Computed values

Within rev-vdW-DF2, a substitutional As impurity at the Se site (site 1 of 5) in TaW₃Se₅Te₃ in P3m1 (substitution level 1/15) is found to have a density of states within about 0.4 eV of the Fermi level of 0.366 states/eV per atom.
Within HSE06, a substitutional C impurity at the O site (next to 2 Cu) in distrontium cuprate in Immm (with 16.7% carbon) is found to have a density of states within about 0.4 eV of the Fermi level of 0.062 states/eV per atom.
A substitutional Pb impurity at the Sb site in CdSb₂ in P3̄m1 (substitution level 1/18) was studied in LDA, where its density of states within about 0.4 eV of the Fermi level equals 0.424 states/eV per atom.
Within WC, a substitutional C impurity at the N site (site 1 of 3) in Ta₃V₂N₅ in P6̄m2 (substitution level 1/20) is found to have a density of states within about 0.4 eV of the Fermi level of 0.254 states/eV per atom.
Within r2SCAN+D3(BJ), AsP₅Te₆ in Cm (remark: doubtful: the cells may differ in a second way, such as a distortion that only some of them made, so their differences needn't come from the stated change) is found to have a density of states within about 0.4 eV of the Fermi level of 0.220 states/eV per atom.
Within r2SCAN, a neutral Cu vacancy (site 2 of 2) in Ti2RhPtCu2Al2 in P-4m2 (32-atom cell) is found to have a density of states within about 0.4 eV of the Fermi level of 0.580 states/eV per atom.
Within r2SCAN, a neutral Sn-on-Mg antisite (10-fold site) in Sr2Mg6Sn3 in P31m (33-atom cell) is found to have a density of states within about 0.4 eV of the Fermi level of 0.271 states/eV per atom.
A15 V3Pt in Pm-3n was studied in BEEF-vdW, where its density of states within about 0.4 eV of the Fermi level equals 1.279 states/eV per atom.
Sc substituting for W in W2C in P-31m (1 in 18) was studied in PBEsol, where its density of states within about 0.4 eV of the Fermi level equals 0.496 states/eV per atom.
Within PBEsol, La₈Rh₃Co in R3̄m is found to have a density of states within about 0.4 eV of the Fermi level of 0.976 states/eV per atom.
Within r2SCAN+SOC, Zr₂TiSn in P4/mmm is found to have a density of states within about 0.4 eV of the Fermi level of 1.200 states/eV per atom.
As substituting for P (5-fold site) in MoP2 in Cmc21 (12.5% As) was studied in rev-vdW-DF2, where its density of states within about 0.4 eV of the Fermi level equals 0.194 states/eV per atom.
Within HSE12s, PtIn₅ in I4/mcm (remark: doubtful) is found to have a density of states within about 0.4 eV of the Fermi level of 0.204 states/eV per atom.
Within HSE12, Co₂CuSi₂ in P4/mbm is found to have a density of states within about 0.4 eV of the Fermi level of 0.186 states/eV per atom.
Ti6Ni3AgAl2 in I4mm was studied in PBEsol, where its density of states within about 0.4 eV of the Fermi level equals 1.128 states/eV per atom, its shear modulus (Hill average) equals 44.65 GPa, its Young's modulus (Hill average) equals 120.3 GPa, its energy of mixing from Ti3Ni2Al and Ti3Ag2Al in the P4/mmm structure equals 34.82 meV/atom, its Poisson's ratio (Hill average) equals 0.347 and its longitudinal speed of sound in a polycrystal equals 5.647 km/s.
Within HSE06, neutral Tl on the Pt site (11-fold site) in Pt₅TlP in P4/mmm (supercell of 28 atoms) is found to have a density of states within about 0.4 eV of the Fermi level of 0.256 states/eV per atom.